First-principles data

At the DFT-PBEsol level, trigonal Li2SnN2 in P-3m1 (+1.5% uniaxial deformation along [0001]) shows an average volume per atom of 10 Å^3/atom.